BP(111)A (F-43m) on top of ZnO(0001)B (P6_3mc), fit 2 by r²SCAN+rVV10 => ideal work of separation 3.65 J/m², minimum distance across the interface d_min 1.51 Å, interfacial dipole 1.04 eV
TaB2(10-11) (P6/mmm) on top of AlInAs2(100) (P-4m2) [zincblende (110)] by r²SCAN+rVV10 (remark: this method failed a lab check: work of separation) => ideal work of separation 1.34 J/m²
P63mc CdS(0001)B on Fm-3m PbS(111), fit 2 by r²SCAN+rVV10 => ideal work of separation 0.948 J/m², minimum distance across the interface d_min 2.63 Å, interfacial dipole 0.824 eV
P-3m1 Sb2Te(0001) on P-6m2 TaN(10-11) by r²SCAN+rVV10 => ideal work of separation 2.67 J/m², minimum distance across the interface d_min 2.77 Å, contact potential difference Φ(Sb2Te) − Φ(TaN) 0.435 eV